According to AM05, Ge₂Si (101) (I4₁/amd, #141) (3.9-Å-thick slab passivated with hydrogen) has a conduction band minimum below the vacuum level of 2.71 eV.
According to HSE06 hybrid DFT, CaBaAs₂ (112̄0) (P6̄m2, #187) (t_film = 14.2 Å) has a conduction band minimum below the vacuum level of 2.69 eV.
According to r2SCAN+SOC, TlAuS₂ (100) (P4/mbm, #127) (t_film = 11.1 Å) has a conduction band minimum below the vacuum level of 5.03 eV.
At the DFT (PBEsol) level, Al₄CdSb₄S (112̄0) (R3m, #160) (t_film = 4.3 Å) shows a conduction band minimum below the vacuum level of 3.71 eV.
At the optB88-vdW level, 2H-barium nickelate (112̄0) (P6₃/mmc, #194) (t_film = 8.4 Å) shows a conduction band minimum below the vacuum level of 4.13 eV.
According to DFT (PBEsol), Ga₂PSb (112̄0) (P3m1, #156) (t_film = 8.1 Å) has a conduction band minimum below the vacuum level of 3.93 eV.
At the DFT-LDA level, the (11-20) surface of KHS (R3m) (12.3 Å film) shows a conduction band minimum below the vacuum level of 2.19 eV.
According to r2SCAN meta-GGA, a two-dimensional crystal of Ni₂Se₃S has a conduction band minimum below the vacuum level of 5.09 eV.
At the DFT (PBEsol) level, Zn₄HgSe₂Te₃ (112̄0) (R3m, #160) (t_film = 8.5 Å) shows a conduction band minimum below the vacuum level of 3.87 eV.
At the rVV10 level, the (11-20) surface of NaGeBiTe3 (P3m1) (10.8 Å film) shows a conduction band minimum below the vacuum level of 4.01 eV.
At the HSE06 hybrid DFT level, Rh2O3(II)-type iron sesquioxide (100) (Pbcn, #60) (t_film = 3.4 Å) (remark: doubtful) shows a conduction band minimum below the vacuum level of 4.87 eV. In the lab, Fe2O3 (α, R-3c) shows an electron affinity of 4.5 eV.
According to HSE06 hybrid DFT, the (11-20) surface of PbRuTeO6 (P312) (7.9 Å film) has a conduction band minimum below the vacuum level of 5.89 eV.